Calculations on AgAu3Cd2O8 (space group #2) with WC (remark: doubtful: it includes the strain energy of another functional's geometry) yield an energy of mixing from Ag2CdO4 and Au2CdO4 in the I41/a structure of -3.251 meV/atom.
Calculations on AgAuCdO4 (space group #2) with DFT-PBEsol yield an energy of mixing from Ag2CdO4 and Au2CdO4 in the I41/a structure of -4.566 meV/atom.